Simulation summary

Within DFT-PBEsol, CrP$_{2}$ (space group C2/m) is found to have a mean density of states in a window of roughly ±0.2 eV centred on E$_{F}$ of 0.226 states/eV per atom.

Within DFT-PBEsol, BaMgO$_{2}$ (space group Pnma) is found to have a lattice constant a of 5.955 Å, a b of 3.465 Å, a lattice constant c of 11.98 Å, a mass per unit volume of 5.203 g/cm³, an average distance from each atom to its closest neighbor of 2.168 Å and a shortest interatomic distance of 1.956 Å.

A neutral Al vacancy (V$_\text{Al}$) (site 2 of 3) in Sr$_{2}$MgAu$_{3}$Al$_{4}$ (space group P$\bar{4}$m2) (pure-element reservoirs, 30-atom supercell) was studied in DFT-HSE06 (remark: doubtful: it includes the strain energy of another functional's geometry), where its defect formation enthalpy ΔH$_{f}$ equals 1.53 eV.

CSi$_{2}$Ge (space group Pmn2$_{1}$) was studied in WC (remark: doubtful: it includes the strain energy of another functional's geometry), where its E$_{f}$ equals 0.25 eV per atom.

A neutral Ba vacancy (V$_\text{Ba}$) in BaCa$_{2}$P$_{2}$ (space group P$\bar{3}$m1) (cell size N$_{atoms}$ = 45) was studied in DFT-r2SCAN, where its total magnetization of the cell equals 2 Bohr magnetons and its largest atomic spin magnetic moment equals 0.183 Bohr magnetons.

The (001) surface of Ag4Cu (space group Cmcm) (8.0 Å film) was studied in DFT-r2SCAN, where its surface formation energy equals 1.06 J/m^2.

Within DFT-PBEsol, a Zn substitutional on Al (Zn$_\text{Al}$) (next to 6 Al, 3 Ta and 3 Zr) in Zr$_{3}$Ta$_{3}$Al$_{2}$C$_{4}$ (space group P3m1) (1-in-6 replacement) is found to have a mean density of states in a window of roughly ±0.4 eV centred on E$_{F}$ of 0.342 states/eV per atom.

TaNb$_{3}$S$_{10}$ (space group P1) was studied in DFT-r2SCAN, where its volume equals 22.5 Å^3/atom.